Task: estimate the optB88-vdW//r2SCAN+rVV10 result for the reaction O-H* + RuCpEt(CO)2 → O-RuEt(CO)2* + CpH (RuCpEt(CO)2 = dicarbonyl(cyclopentadienyl)(ethyl)ruthenium) at a full inhibitor layer of acetic acid (bound by AcOH + OH* → C2H3O2* + H2O; 0.7 per nm²) on SiOCH model surface of methylated a-SiO₂ (2.8 Si-CH₃/nm², 1.4 OH/nm²) (1.45 nm² cell) (remark: not checked against measurements; one patch of a glass that a learned potential made; the slab may have a lower form).
Answer: transition-state energy (relative to the separated reactants) 0.88 eV, activation barrier (from the adsorbed state) 1.63 eV, shift of the transition-state energy by the inhibitor (inhibited less uninhibited surface, each at its best site) 0.62 eV, reaction energy (from the separated reactants to the adsorbed products) 0.57 eV and reaction energy (from the separated reactants to the separated products) 1.68 eV